Computed values

Compound & Case & Method & Remark & Thermochemical threshold energy at 0 K [eV] \\
\hline
gas-phase dissociative electron attachment e⁻ + Fe(allyl)2 → Fe(allyl) + allyl⁻ & - & PBE0-D3(BJ)//ωB97X-D3(BJ) & not checked against measurements; a ground state's spin is unsure & 2.62 \\
gas-phase dissociative ionization e⁻ + GaH2(NHMe) → GaH(NHMe)⁺ + H + 2 e⁻ & - & PBE0-D3(BJ)//ωB97X-D3(BJ) & not checked against measurements & 10.02 \\
gas-phase dissociative ionization e⁻ + RuCpCl → RuCp⁺ + Cl + 2 e⁻ & - & B2GP-PLYP-D3(BJ)//ωB97X-D3(BJ) & not checked against measurements & 10.61 \\
the gas-phase dissociative ionization e⁻ + MoCl2(CO)3 → MoCl2(CO)2 + CO⁺ + 2 e⁻ & - & r2SCAN-D4//ωB97X-D3(BJ) & not checked against measurements; a ground state's spin is unsure & 14.89 \\
gas-phase EI fragmentation pathway AlCl₂(NC₄H₈) + e⁻ → AlCl(NC₄H₈) + Cl⁺ + 2e⁻ & ligand: pyrrolidino & CCSD(T)//ωB97X-D3(BJ) & not checked against measurements & 18.01 \\
gas-phase dissociative ionization e⁻ + TaCl(OEt) → TaCl⁺ + OEt + 2 e⁻ & - & CCSD(T)//ωB97X-D3(BJ) & not checked against measurements; a ground state's spin is unsure; a structure keeps a stray imaginary mode & 13.03 \\
the gas-phase dissociative electron attachment e⁻ + CH2FI → CH2F⁻ + I & - & CCSD(T)//ωB97X-D3(BJ) & not checked against measurements & 2.03 \\
the gas-phase dissociative electron attachment e⁻ + GeF(OH)2 → Ge(OH)2 + F⁻ & - & CCSD(T)//ωB97X-D3(BJ) & not checked against measurements & -0.24 \\
the gas-phase dissociative electron attachment e⁻ + Ir(PF3) → Ir + PF3⁻ & - & r2SCAN-D4//ωB97X-D3(BJ) & not checked against measurements; includes a large, rough spin-orbit shift & 3.00 \\
electron-impact fragmentation of CHF₂O gas into the cation CHF₂⁺ and the atomic anion O⁻ & parent molecule: difluoromethoxy radical & B2GP-PLYP-D3(BJ)//ωB97X-D3(BJ) & not checked against measurements & 11.44 \\
gas-phase dipolar dissociation e⁻ + Si₅H₁₂ → Si(SiH₃)₃⁻ + SiH₃⁺ + e⁻ & - & B2GP-PLYP-D3(BJ)//ωB97X-D3(BJ) & not checked against measurements & 8.76 \\
the gas-phase ion-pair formation e⁻ + AuCl(CO) → AuCl⁻ + CO⁺ + e⁻ & - & PBE0-D3(BJ)//ωB97X-D3(BJ) & not checked against measurements & 14.32 \\
the gas-phase dissociative ionization e⁻ + SnCl2(AsH3) → SnCl(AsH3)⁺ + Cl + 2 e⁻ & - & r2SCAN-D4//ωB97X-D3(BJ) & not checked against measurements & 10.47 \\
gas-phase dissociative ionization e⁻ + TeMe(SiH3) → TeMe⁺ + SiH3 + 2 e⁻ & - & r2SCAN-D4//ωB97X-D3(BJ) & not checked against measurements & 10.78 \\
the gas-phase dissociative electron attachment e⁻ + CuCp(CO) → Cu(CO)⁻ (as loosely held pieces) + Cp & - & ωB97M-V//ωB97X-D3(BJ) & not checked against measurements; a ground state's spin is unsure & 2.99 \\
gas-phase dissociative ionization e⁻ + CoMe(CO) → CoMe + CO⁺ + 2 e⁻ & - & r2SCAN-D4//ωB97X-D3(BJ) & not checked against measurements; the double hybrid and the other functionals disagree & 15.69 \\
the gas-phase dissociative ionization e⁻ + InMe(SH) → In(SH) + CH3⁺ + 2 e⁻ & - & B2GP-PLYP-D3(BJ)//ωB97X-D3(BJ) & not checked against measurements & 10.50 \\
gas-phase dissociative ionization e⁻ + GeH(OMe)3 → Ge(OMe)3⁺ + H + 2 e⁻ & - & ωB97M-V//ωB97X-D3(BJ) & not checked against measurements & 10.54 \\
gas-phase dissociative electron attachment e⁻ + ZrEt → Zr⁻ + C2H5 & - & B2GP-PLYP-D3(BJ)//ωB97X-D3(BJ) & not checked against measurements; a ground state's spin is unsure; an atom's spin-orbit lowering may be too small & 2.11 \\
S⁻ + Cl channel of DEA to gaseous SCl & - & ωB97M-V//ωB97X-D3(BJ) & not checked against measurements & 0.88 \\
the gas-phase dissociative electron attachment e⁻ + SiMe3(SMe) → SiMe2(SMe) + CH3⁻ & - & CCSD(T)//ωB97X-D3(BJ) & not checked against measurements & 3.80 \\
dissociative electron attachment to gas-phase Mo(CO)₃(NH₃) producing Mo(CO)₃⁻ and NH₃ & - & B2GP-PLYP-D3(BJ)//ωB97X-D3(BJ) & not checked against measurements & 0.04 \\
dissociation of an isolated GaF₂(OH) molecule into GaF(OH) and F⁻ upon capture of a free electron & - & ωB97M-V//ωB97X-D3(BJ) & not checked against measurements & 1.85 \\
electron-impact fragmentation of SiHCl₂Br gas into the cation SiCl₂Br⁺ and the atomic anion H⁻ & - & CCSD(T)//ωB97X-D3(BJ) & not checked against measurements & 10.90 \\
gas-phase ion-pair formation e⁻ + AsCl2(NEt2) → AsCl(NEt2)⁺ + Cl⁻ + e⁻ & - & ωB97M-V//ωB97X-D3(BJ) & not checked against measurements & 6.37 \\
gas-phase dissociative ionization e⁻ + GaH3(py) → GaH3 + pyridine⁺ + 2 e⁻ & py: pyridine & CCSD(T)//ωB97X-D3(BJ) & not checked against measurements & 10.18 \\
gas-phase ion-pair formation e⁻ + As(vinyl)3 → As(vinyl)2⁺ + C2H3⁻ + e⁻ & - & PBE0-D3(BJ)//ωB97X-D3(BJ) & not checked against measurements & 9.63 \\
gas-phase dissociative electron attachment e⁻ + AlMe2(OH) → AlMe(OH) + CH3⁻ & - & r2SCAN-D4//ωB97X-D3(BJ) & not checked against measurements & 3.36 \\
gas-phase dissociative electron attachment e⁻ + PCl2(OEt) → PCl2⁻ + OEt & - & CCSD(T)//ωB97X-D3(BJ) & not checked against measurements; a structure keeps a stray imaginary mode & 2.17 \\
gas-phase dissociative electron attachment e⁻ + NHiPr → MeCH=NH + CH3⁻ & parent molecule: isopropylaminyl radical & B2GP-PLYP-D3(BJ)//ωB97X-D3(BJ) & not checked against measurements & 0.68 \\
the gas-phase dissociative ionization e⁻ + Hf(MeCp)Me → HfMe + MeCp⁺ + 2 e⁻ & - & ωB97M-V//ωB97X-D3(BJ) & not checked against measurements; spin-contaminated; a ground state's spin is unsure & 12.30 \\
electron-impact fragmentation of CHF₂ gas into the cation CF₂⁺ and the atomic anion H⁻ & - & ωB97M-V//ωB97X-D3(BJ) & not checked against measurements & 13.25 \\